{"compound": "plasma-free ALD of Co metal on Co(0001) with CoH(PF3)4 and cyclohexa-1,3-diene", "system": "doses: 10 Pa for 2 s then 100 Pa for 10 s, with 5 s purges, chd: 1,3-cyclohexadiene", "method": "a mean-field microkinetic model on optB88-vdW//rev-vdW-DF2 (worse than guessing on published processes)", "remark": "this model missed its lab check", "lowest temperature of the ALD window (scanned from 50 to 400 °C) [°C]": 50, "highest temperature of the ALD window (scanned from 50 to 400 °C) [°C]": 50}
{"compound": "thermal ALD of Ru on Ru(10-11) from Ru(acac)2(CO)2, then O2", "system": "doses: 10 Pa for 2 s then 100 Pa for 10 s, with 5 s purges, acac: acetylacetonate", "method": "a mean-field microkinetic model on rev-vdW-DF2 (worse than guessing on published processes)", "remark": "this model missed its lab check; the precursor already loosens a ligand as it lands; the model has no sink for the precursor's carbon, so any that stays limits growth; saturation is unsure, as dense layers rebuild the surface; rests on which adsorbates are assumed to crowd each other; the precursor may go on decomposing, so the real window may end far lower; the film may be impure", "lowest temperature of the ALD window (scanned from 50 to 400 °C) [°C]": 150}
{"compound": "thermal ALD of Rh on Rh(100) using Rh(acac)(cod) and O2", "system": "doses: 10 Pa for 2 s then 100 Pa for 10 s, with 5 s purges, acac: acetylacetonate, cod: 1,5-cyclooctadiene", "method": "a mean-field microkinetic model on optB88-vdW//rev-vdW-DF2 (worse than guessing on published processes)", "remark": "this model missed its lab check; the model has no sink for the precursor's carbon, so any that stays limits growth; saturation is unsure, as dense layers rebuild the surface", "lowest temperature of the ALD window (scanned from 50 to 400 °C) [°C]": 150}